Calculated properties

Formula & Symmetry & System & Method & Remark & Result & experimental value \\
\hline
ZnTe(010) surface & Pmmn & 19.8 Å film & DFT (PBEsol) & - & surface energy 0.2 J/m2 & ZnTe (F-43m): surface energy 0.56 J/m² ((110) face, fracture energy, fracture experiments) \\
BaNiSe2O8 & R-3 & neutral V_O (3-fold site), 36-atom cell & DFT (PBEsol) & - & theoretical widest gap near the Fermi level 0.633 eV; theoretical gap between filled and empty levels 0.633 eV & - \\
TaW8 & I4/mmm & neutral V_W (next to 2 Ta and 6 W), 27-atom cell & r2SCAN meta-GGA & doubtful & density of states within about 0.4 eV of the Fermi level 0.511 states/eV per atom & - \\
Ta3Ti2VC6 & P-1 & neutral N_i, 24-atom cell, from the pure elements & DFT (PBEsol) & - & defect formation energy 4.1 eV & - \\
Hf4TaC3N2 & Cm & neutral Hf vacancy (site 2 of 4), 30-atom cell & r2SCAN meta-GGA & - & mean outward shift of the defect site's first shell of neighbours 0.102 Å; largest shift of a host atom 0.137 Å & - \\
PtNi3GeSi3 & R3 & neutral V_Si, 32-atom cell & vdW-DF-cx & - & density of states within about 0.4 eV of the Fermi level 0.385 states/eV per atom & - \\
cristobalite-like GeSe2 & I-42d & Zn substituting for Ge, 6.25% Zn & HSE06 hybrid DFT & doubtful: a hybrid seldom loses a moment, so this one has probably kept a false state from its start & theoretical widest gap near the Fermi level 1.817 eV; net spin moment of the cell 0.000 μB; largest spin moment on one atom 0.000 μB & undoped GeSe2 (amorphous): optical gap 2.2 eV (optical absorption) \\
GeO2(010) surface & Cc & 8.9 Å film & r2SCAN meta-GGA & doubtful: the cells may differ in a second way, such as a distortion that only some of them made, so their differences needn't come from the stated change & electron affinity 4.9 eV & - \\
Ag9Zn2Ga & P4/mmm & neutral Zn_Ag (site 4 of 4), 24-atom cell, from the pure elements & PET-OMat-S (machine-learned potential) & - & defect formation energy 0.0 eV & - \\
Ag3CuIn4Te8 & P-4 & Ge_In (site 2 of 3), 1 in 8 & vdW-DF2 & - & theoretical gap between filled and empty levels 0.000 eV & - \\
NbIr2Rh & P4/mmm & neutral Rh_Ir, 32-atom cell & HSE06 hybrid DFT & - & density of states within about 0.4 eV of the Fermi level 0.307 states/eV per atom & - \\
CsCl-type VRu & - & In_V, 1 in 16 & r2SCAN+SOC & - & density of states within about 0.4 eV of the Fermi level 1.341 states/eV per atom & - \\